Simulation summary

NaFeS2 in I-42d, transition: Néel
functional: r2SCAN fit to orders
Curie-Weiss temperature from energy mapping: -2487 K
spin-wave bandwidth from exchange constants fitted to magnetic orderings: 194 meV
magnon velocity vm by energy-mapping analysis: 70.0 km/s